Calculated properties

When the P21/c monoclinic phase of ZrO2 with Y dopants on 3.12% of cation sites and Nb co-dopants on 3.12% (0 GPa, Zr30YNbO64 quasirandom supercell, single configuration) is calculated with HSE06 on r2SCAN+rVV10 geometries (remark: not checked against measurements), the highest filled level relative to the polar Pca21 phase's (aligned at the anions) is -0.01 eV and the lowest empty level relative to the polar Pca21 phase's (aligned at the anions) is -0.08 eV.